Simulation summary

When Sn2Zn2Sb3P [C2] is calculated with r²SCAN+rVV10, the lowest formation energy of an AB + BA antisite defect pair is 0.55 eV.
We ran r²SCAN+rVV10 on Cd2Ge2Sb3P [C2] and found that its lowest formation energy of an AB + BA antisite defect pair is 0.69 eV.
We ran DFT-r2SCAN on the lanthanum tantalum nitride LaTaN3 [P2_1/c] and found that its lowest formation energy of an AB + BA antisite defect pair is 4.14 eV.
When the potassium sodium selenide KNaSe [P4/nmm] (elements: metals) is calculated with r²SCAN+rVV10, the lowest formation energy of an AB + BA antisite defect pair is 0.90 eV.
When the Fe-Cu-Al compound FeCuAl [P4/nmm] is calculated with DFT-r2SCAN, the lowest formation energy of an AB + BA antisite defect pair is 0.39 eV.
We ran r²SCAN+rVV10 on the thallium nickel sulfide Tl2Ni3S4 [Fmmm] and found that its lowest formation energy of an AB + BA antisite defect pair is 2.99 eV.
When alpha-GeTe is calculated with r²SCAN+rVV10, the lowest formation energy of an AB + BA antisite defect pair is 1.26 eV.
We ran DFT-r2SCAN on the Co-Mn-In compound Co2MnIn [Fm-3m] and found that its lowest formation energy of an AB + BA antisite defect pair is 0.57 eV.
We ran DFT-r2SCAN on the Fe-Ni compound Fe2Ni3 [C2/m] and found that its lowest formation energy of an AB + BA antisite defect pair is 0.02 eV.
We ran DFT-r2SCAN on the iron cobalt boride Fe2CoB2 [Cmmm] (elements: metals) and found that its lowest formation energy of an AB + BA antisite defect pair is 0.09 eV.
When rhodarsenide (Rh2As) is calculated with DFT-r2SCAN, the lowest formation energy of an AB + BA antisite defect pair is 3.13 eV.
We ran DFT-r2SCAN on the Ca-Ag-Bi compound CaAgBi2 [I4/mmm] (elements: metals) and found that its lowest formation energy of an AB + BA antisite defect pair is 0.61 eV.